{"formula": "ordered In₀.₅Al₀.₅P₀.₂₅Sb₀.₇₅", "sg": "P3m1", "xc": "PBEsol", "remark": "doubtful: two programs disagree under PBEsol", "lattice thermal conductivity across the c axis at 300 K [W/(m K)]": 6.531, "lattice thermal conductivity along the c axis at 300 K [W/(m K)]": 3.198}
{"formula": "ordered Sn₃.₅Ge₃Si₀.₅Pb", "sg": "Pm", "xc": "PBEsol", "volume [Å³/atom]": 29.8}
{"formula": "ordered In₀.₂₅Ga₀.₅Al₀.₂₅As", "sg": "Pmm2", "case": "+2.4% equibiaxial strain in (100), other strain components zero", "xc": "PBEsol", "lowest optical phonon at the zone centre (negative if imaginary) [cm⁻¹]": 54.12}
{"formula": "Cu1 In1 S2", "sg": "R3m", "xc": "PET-OMAD-S (machine-learned potential)", "bulk modulus [GPa]": 67, "experiment": "Cu1 In1 S2 (chalcopyrite, I-42d): bulk modulus = 71.1 GPa"}
{"formula": "ordered Cd₀.₈Hg₀.₂Se", "sg": "R3m", "case": "at p = 4 GPa", "xc": "Stillinger-Weber (force field)", "remark": "without LO-TO splitting", "highest zone-center phonon [cm-1]": 273}
{"formula": "ordered Zn₀.₅Cd₀.₅SnPAs", "sg": "C2", "case": "uniaxially strained by +2% along [001]", "xc": "HSE06", "volume [Å³/atom]": 25.6}
{"formula": "In1 Ti1 Zn1 Zr1", "sg": "P4mm", "xc": "HISS", "remark": "without LO-TO splitting", "highest zone-center phonon [cm-1]": 222}
{"formula": "Br1 H1 I1 Y1", "sg": "P6₃mc", "case": "at p = 2 GPa", "xc": "DD-PBE0", "calculated smallest direct gap [eV]": 4.498}
{"formula": "Ru2 Si3", "sg": "P6₃/mmc", "xc": "rMS-RPBEl", "formation energy [eV/atom]": -0.24}
{"formula": "Al1 Ti4", "sg": "I4/m", "xc": "HSE06", "calculated band gap [eV]": 0.00}
{"formula": "ordered Ga₀.₂₅Al₀.₇₅As₀.₅P₀.₂₅Sb₀.₂₅", "sg": "Pm", "case": "-0.5% isotropic strain within the (001) plane", "xc": "GFN1-xTB (tight binding)", "volume [Å³/atom]": 22.8}
{"formula": "MgAgI3", "sg": "R-3", "xc": "PET-MAD-S 1.6 (machine-learned potential)", "lowest optical phonon at the zone centre (negative if imaginary) [cm⁻¹]": 25.05}
{"formula": "Ti6AuPd", "sg": "Pm-3", "xc": "SCAN+rVV10", "volume [Å³/atom]": 16.0}
{"formula": "Co1 Cu1 Ti1 W1", "sg": "Pmmm", "case": "uniaxially strained by -1% along [001]", "xc": "PBEsol", "density of states within about 0.2 eV of the Fermi level [states/eV per atom]": 0.881, "mean Fermi velocity [10⁵ m/s]": 3.781, "energy relative to the unstrained cell [meV/atom]": 0.636, "uniaxial stress, positive in tension [GPa]": -1.248}
{"formula": "Rb1 Te2 Y1", "sg": "R-3m", "xc": "r2SCAN", "formation energy [eV/atom]": -1.68}
{"formula": "Cu5 Te1 Y1", "sg": "P4/mmm", "xc": "PBEsol", "remark": "without LO-TO splitting", "highest zone-center phonon [cm-1]": 214}